First-principles data

With DFT (PBEsol), we obtain for La₄SiSbSe₂ (Imma) (cell parameters taken from La₄SiSbTe₂) a N(E) within ~0.4 eV of EF of 0.427 states/eV per atom.

With r2SCAN+SOC, we obtain for Hf₆ZrTiN₂ (P4/mmm) (P4/mmm-ordered, unlike-pair fraction 33%) a N(E) within ~0.4 eV of EF of 0.808 states/eV per atom.

Calculations on HfTi₃Sn₂ (P-3m1) with MS-B86bl (remark: doubtful: the average over energy may be far from the value at the Fermi level itself, and can even change the other way) yield a N(E) within ~0.4 eV of EF of 0.830 states/eV per atom.

Calculations on Mn₄Co₈SnPb₃ (Pm-3m) ([001] axis strained by +1.6%, remaining dimensions unchanged) with r2SCAN meta-GGA yield a N(E) within ~0.4 eV of EF of 0.625 states/eV per atom, a spin polarisation near the Fermi level of -14.79 % and a maximum local spin moment of 3.611 Bohr magnetons.

With DFT (PBEsol), we obtain for W₂MnPd₉ (P4/mmm) a N(E) within ~0.4 eV of EF of 0.908 states/eV per atom, a spin polarisation near the Fermi level of 7.45 %, a G_Hill of 87.69 GPa, a Young's modulus (Voigt–Reuss–Hill average) of 231.6 GPa, a second-order elastic constant C11 of 300.8 GPa and a second-order elastic constant C12 of 176.6 GPa.

With r2SCAN+rVV10, we obtain for ScMo2B6 (P6/mmm) a N(E) within ~0.4 eV of EF of 0.391 states/eV per atom.

Calculations on IrRh₃Al₁₂ (Imm2) (+5.4% shear, axes [100] and [001]) with r2SCAN meta-GGA yield a N(E) within ~0.4 eV of EF of 0.187 states/eV per atom, a strain energy of 7.160 meV/atom and a shear stress component of 2.788 GPa.

With mBEEF, we obtain for TaSe₅ (Cmcm) (+1% (100) biaxial strain, out-of-plane dimension fixed) a N(E) within ~0.4 eV of EF of 0.314 states/eV per atom.

With DFT (PBEsol), we obtain for Fe₄Pd₄Pt₅ (I4/m) (cell parameters taken from Fe₄Pd₄Ni₅) a N(E) within ~0.4 eV of EF of 0.859 states/eV per atom, a spin polarisation near the Fermi level of -15.54 % and a maximum local spin moment of 2.801 Bohr magnetons.

Calculations on R-phase NiTi (P-3) (under biaxial strain of -1% in the (0001) plane) with DFT (PBEsol) yield a N(E) within ~0.4 eV of EF of 1.156 states/eV per atom, a strain energy of 1.425 meV/atom and a mean in-plane stress (negative in compression) of -1.799 GPa.

Calculations on Sc₂Hf₅ZrN₈ (I4/mmm) (under biaxial strain of -3% in the (110) plane) with DFT (PBEsol) yield a N(E) within ~0.4 eV of EF of 0.267 states/eV per atom, a strain energy of 47.85 meV/atom and a mean in-plane stress (negative in compression) of -24.09 GPa.

With WC, we obtain for NpSi₃ (P4/mmm) a N(E) within ~0.4 eV of EF of 1.124 states/eV per atom and a maximum local spin moment of 2.331 Bohr magnetons.

With r2SCAN meta-GGA, we obtain for HfIr₆Ge₆ (P6/mmm) a N(E) within ~0.4 eV of EF of 0.248 states/eV per atom.

Calculations on Sr₂TiRuO₆ (I4/mmm) with HSE06 hybrid DFT yield a N(E) within ~0.4 eV of EF of 0.177 states/eV per atom, a spin polarisation near the Fermi level of -100 % and a maximum local spin moment of 1.302 Bohr magnetons.

Calculations on PdCu (Pnma) with AM05 (remark: doubtful) yield a N(E) within ~0.4 eV of EF of 0.753 states/eV per atom.

With optB88-vdW+SOC, we obtain for Ta₃FeCo₇Sn (R3m) (under 12 GPa) a N(E) within ~0.4 eV of EF of 1.260 states/eV per atom, a maximum local spin moment of 1.165 Bohr magnetons and a largest orbital moment magnitude on any atom of 0.095 Bohr magnetons.

Calculations on Nb2W2CN2 (C2) (C2 order) with HSEsol yield a N(E) within ~0.4 eV of EF of 0.259 states/eV per atom.

Calculations on Sr4Pd8Bi3Sb (Fmm2) (-1.5% biaxial strain in the (010) plane) with r2SCAN+SOC yield a N(E) within ~0.4 eV of EF of 0.448 states/eV per atom.

With mBEEF, we obtain for HfW₂N₃ (P2₁/m) a N(E) within ~0.4 eV of EF of 0.275 states/eV per atom.

Calculations on AsO2 (Pmna) (at 1.5 GPa) with r2SCAN+D4 yield a N(E) within ~0.4 eV of EF of 0.021 states/eV per atom.

With optB88-vdW, we obtain for NiCu₄ (P4₂/m) (under 4 GPa) a N(E) within ~0.4 eV of EF of 0.482 states/eV per atom.

With DFT (PBEsol), we obtain for MnAl6 (Cmcm) (-2.25% uniaxial strain along [001], other dimensions held) a N(E) within ~0.4 eV of EF of 0.340 states/eV per atom, a strain energy of 4.481 meV/atom and a σ (uniaxial, tension positive) of -4.376 GPa.

Calculations on Fe₈Rh₃Pd₂Ni₃ (Amm2) with DFT (PBEsol) yield a N(E) within ~0.4 eV of EF of 1.042 states/eV per atom, a spin polarisation near the Fermi level of -15.23 % and a maximum local spin moment of 2.793 Bohr magnetons.

Calculations on Fe₇Pt₂Co₅ (P4/mmm) with DFT (PBEsol) yield a N(E) within ~0.4 eV of EF of 0.832 states/eV per atom, a spin polarisation near the Fermi level of -52.84 % and a maximum local spin moment of 2.772 Bohr magnetons.

Calculations on NbMoRu₂Co₂ (Cm) (under biaxial strain of -1.5% in the (001) plane) with DFT-LDA yield a N(E) within ~0.4 eV of EF of 1.068 states/eV per atom.

With r2SCAN meta-GGA, we obtain for tetragonal YBa₂Cu₃O₆ (remark: doubtful) a N(E) within ~0.4 eV of EF of 0.348 states/eV per atom.

With DFT (PBEsol), we obtain for TiGa₄ (Im-3m) a N(E) within ~0.4 eV of EF of 1.029 states/eV per atom.

With DFT (PBEsol), we obtain for TaMnSe₅ (P2₁/m) (remark: not the ground state) a N(E) within ~0.4 eV of EF of 0.308 states/eV per atom, a spin polarisation near the Fermi level of 51.89 % and a maximum local spin moment of 3.850 Bohr magnetons.

With BEEF-vdW, we obtain for W₂FePt₉ (P4/mmm) a N(E) within ~0.4 eV of EF of 1.031 states/eV per atom, a spin polarisation near the Fermi level of -40.29 % and a maximum local spin moment of 3.212 Bohr magnetons.

With BEEF-vdW, we obtain for VNb₂WSe₈ (Pmm2) a N(E) within ~0.4 eV of EF of 0.422 states/eV per atom and a maximum local spin moment of 1.258 Bohr magnetons.

Calculations on Y₄PbPTe₂ (Imma) with DFT-LDA yield a N(E) within ~0.4 eV of EF of 0.304 states/eV per atom.

With N12, we obtain for Ca₂V₃O₈ (C2/m) a N(E) within ~0.4 eV of EF of 0.353 states/eV per atom, a spin polarisation near the Fermi level of 95.26 % and a maximum local spin moment of 0.964 Bohr magnetons.